Calculated properties

Crystal, Case, Method, Remark, Result
"Σ3 [1-10](111) symmetric tilt grain boundary in RhAl of CsCl type, doped with B on an interstitial site", "most favorable interstitial site, 1 solute per 0.61 nm² of boundary", r2SCAN, not checked against measurements, segregation energy relative to an interstitial site in bulk RhAl (negative = favourable) -3.38 eV
interstitial C at the coincidence interface of RhAl(110) with O-terminated α-quartz SiO2(0001), "one solute atom per 1.25 nm², matched at 10:6 surface cells, rotated by 0°, SiO2 strained by 0.9% and -1.1%", PBEsol, "not checked against measurements; an idealized interface, with no sites tried inside the SiO2; the partner has distorted", "segregation energy for the energetically preferred site, interstitial solute in bulk RhAl as reference (negative = stable segregation) -3.94 eV"